formula, symmetry, system, method, remark, specific surface energy [J/m^2]
Ba2Ca2Bi3, C2/m, (10-1) surface, r2SCAN+rVV10, -, 0.50
ScHgCsTe3, Cmcm, (130) surface, r2SCAN+rVV10, -, 0.33
skutterudite Ir2Sn3Te3, R-3, (3-1-24) surface, r2SCAN+rVV10, -, 1.17
MgScAlO4, P2/m, (001) surface, DFT-r2SCAN, -, 0.61
SnCuY, P6_3mc, (0001) surface, DFT-r2SCAN, -, 1.50
AlMgLiSe3, Cc, (010) surface, DFT-r2SCAN, -, 0.44
NiHf4N2, Cmcm, "(131) surface, ISPIN = 1", DFT-r2SCAN, -, 2.19
trinickel silicide (Ni3Si), Pm-3m, "(221) surface, ISPIN = 1", DFT-r2SCAN, -, 2.42
PaNaO3, Pm-3m, (110) surface, r2SCAN+rVV10, -, 1.04
AgNi16Mn15, Fm-3m, (111) surface, DFT-r2SCAN, -, 2.26
IrTaSi, Pnma, (112) surface, DFT-r2SCAN, -, 2.42
half-Heusler SnPtMn, -, (331) surface, DFT-r2SCAN, -, 1.18
ZnTi2C, P6_3/mmc, (20-21) surface, DFT (LDA), -, 2.07
MgCu5, F-43m, (331) surface, DFT-r2SCAN, -, 1.47
Nb4Li2O11, C2/c, (311) surface, DFT-r2SCAN, -, 0.91
TaFeSr2O6, P2_1/c, (111) surface, DFT-r2SCAN, -, 1.27
Al3PtNb2, P6_3/mmc, (11-20) surface, r2SCAN+rVV10, -, 2.50
Ga2Co3, P4/mmm, (105) surface, DFT-r2SCAN, -, 1.71
In3Au3Ba, Pmmn, (001) surface, r2SCAN+rVV10, -, 0.97
RhYO3, Pnma, (100) surface, DFT-PBEsol, -, 1.73
La5Pb3C, P63/mcm, (11-22) surface, DFT-r2SCAN, -, 0.74
Mn15Ni16Pd, Fm-3m, (110) surface, DFT-r2SCAN, -, 2.07
Sc2Sr2O5, Pbam, (100) surface, DFT-r2SCAN, -, 1.07
In5Cu2Zr4, C2/m, (100) surface, DFT-r2SCAN, -, 0.95
Au5Sr, P6/mmm, (11-21) surface, DFT-r2SCAN, -, 0.82
In2Ca4O, I4_1/amd, (101) surface, r2SCAN+rVV10, -, 0.87
InBi3S6, P2_1/m, (20-1) surface, r2SCAN+rVV10, -, 0.27
Ir2LaO6, P-31m, (10-11) surface, DFT-r2SCAN, -, 1.13
Cu2BeSiTe4, I-4, (110) surface, r2SCAN+rVV10, may be polar, 0.59
SnNi5Pr, P6_3/mmc, (10-11) surface, DFT-r2SCAN, -, 1.58
Mo2MgO4, Fd-3m, (100) surface, r2SCAN+U, may be polar, 1.89
Ga5Ag13, Pm, (201) surface, DFT-r2SCAN, -, 0.93